DFT results

The (1 1 -1)-oriented surface of MoSi2 (C11b structure, unreconstructed, vicinal to (110), lowest-energy edge termination in PBEsol at midway chemical potentials, whose least coordinated atom is Si with 5 neighbours, with 1 more Si atom per period than the crystal and its terraces would have) was studied in r2SCAN+rVV10 on rescaled PBEsol geometries (remark: not checked against measurements), where its work function φ equals 4.4 eV. Within RPBE//rev-vdW-DF2, the (100) Rh2Si surface (Pnma) (outer planes as cut: Si/Rh/Rh/Rh at depths of 0.0/0.3/1.1/1.3 Å, axes: 5.5 × 3.9 × 7.4 Å) (remark: not checked against measurements) is found to have a work function φ of 4.6 eV. Within GGA-PBEsol, brittle cleavage along a (0001) sheet of Be solutes occupying Co lattice sites in Co (P6_3/mmc) (4.78 Be per nm² or 1 per 4 primitive cells of the plane, neutral cell, cut between atomic planes 1.98 Å apart, with Be on the relaxed surface after cleaving) is found to have a work function φ (of the face with Be) of 5.0 eV. Within GGA-PBEsol, the (111) surface of CoSi2 (fluorite structure, unreconstructed, terrace ending in a whole Si-Co-Si layer) (remark: not checked against measurements) is found to have a work function φ of 5.1 eV. Within r2SCAN+rVV10//rev-vdW-DF2, the (111) surface of RuSi (Pm-3m) (outer planes as cut: Ru/Si/Ru/Si at depths of 0.0/0.8/1.7/2.5 Å) (remark: not checked against measurements) is found to have a work function φ of 4.5 eV. Within r2SCAN meta-GGA, brittle cleavage along a (111) sheet of Si solutes occupying Pt lattice sites in Pt (Fm-3m) (3.72 Si per nm² or 1 per 4 primitive cells of the plane, neutral cell, cut between atomic planes 2.27 Å apart, with Si on the relaxed surface after cleaving) (remark: a lower, probably false magnetic state was set aside) is found to have a work function φ (of the face with Si) of 5.5 eV. the (011) PtSi surface (Pnma) (outer planes as cut: Pt2/Pt2/Si2/Si2 at depths of 0.0/0.4/1.2/2.2 Å, axes: 5.7 × 3.6 × 6.0 Å) was studied in r2SCAN+rVV10//rev-vdW-DF2 (remark: not checked against measurements), where its work function φ equals 5.1 eV. Experiment gives PtSi (Pnma) a work function of 4.97 eV. Within GGA-PBEsol, Cu(111) under 3% of biaxial compression is found to have a work function φ of 5.1 eV.